Computed values

1. Ba3O6Sc2 [I4/mmm], neutral V_Ba, site 4e at 0 0 0.18, Ba-rich: r²SCAN energy of formation 7.70 eV
2. BaCrF6 [C2/m], neutral Cr vacancy, Cr-rich: r²SCAN+U energy of formation 15.58 eV
3. Ga4Mn [Im-3m], neutral V_Mn, Mn-rich: r²SCAN energy of formation 2.60 eV
4. ordered W0.5Mo0.5Se2 [P-6m2], neutral V_Mo, Mo-rich: r²SCAN+rVV10 energy of formation 6.12 eV
5. HfGe2 [Cmcm], neutral Ge vacancy, site 4c at 0 0.44 0.25, Ge-rich: r²SCAN energy of formation 0.48 eV
6. Co2FeGe2 [Pmma], neutral V_Co, site 2f at 0.25 0.5 0.17, Co-rich: r²SCAN energy of formation 0.49 eV
7. Cd2SSe2Zn [Cmc21], neutral V_Zn, Zn-rich: r²SCAN+rVV10 energy of formation 4.00 eV
8. Cl7O5Os3Rb2 [C2/c], neutral V_Cl, site 8f at 0.15 0.44 0.32, Cl-rich: r²SCAN energy of formation 1.70 eV